Q: What does r2SCAN give for La3Ir (Cmcm)?
A: The total spin magnetic moment with spin-orbit coupling is 0.15 μB per formula unit.

Q: What does r2SCAN+rVV10 give for Y₆CuTe₂ (P-62m)?
A: The total spin magnetic moment with spin-orbit coupling is 0.50 μB per formula unit.